{"compound": "La3Al3N2O6", "space_group": "Cm", "system": "+2.4% uniaxial strain along [001], other dimensions held", "method": "GGA-PBEsol", "remark": "doubtful", "hole mass (harmonic mean over directions) [m_e]": 3.952}
{"compound": "Pb2BiTaO6", "space_group": "Pmm2", "method": "rev-vdW-DF2", "remark": "doubtful", "hole mass (harmonic mean over directions) [m_e]": 1.400}
{"compound": "KAgF2", "space_group": "P-3m1", "method": "DFT-LDA", "remark": "doubtful", "hole mass (harmonic mean over directions) [m_e]": 5.309}
{"compound": "Sc2GaAlO6", "space_group": "R3", "method": "GGA-PBE", "remark": "doubtful", "hole mass (harmonic mean over directions) [m_e]": 1.317}
{"compound": "beta-GaN", "system": "+2.25% uniaxial strain along [001], other dimensions held", "experiment": "unstrained GaN (hexagonal, P63mc): hole mass = 0.6 m_e (298 K)", "method": "DFT-LDA", "hole mass (harmonic mean over directions) [m_e]": 0.320}
{"compound": "ScPb2NbO6", "space_group": "Pmm2", "system": "-1% biaxial strain in the (010) plane", "method": "mBJ", "hole mass (harmonic mean over directions) [m_e]": 0.612}
{"compound": "GeSn3S5Se3", "space_group": "Pm", "system": "+1.6% biaxial strain in the (001) plane, other dimensions held", "method": "DFT-LDA", "remark": "doubtful: the k-points may have missed a band edge, or a crossing of bands", "hole mass (harmonic mean over directions) [m_e]": 0.631}
{"compound": "Ag5Cl4Br", "space_group": "I4/mmm", "method": "r²SCAN", "hole mass (harmonic mean over directions) [m_e]": 0.557}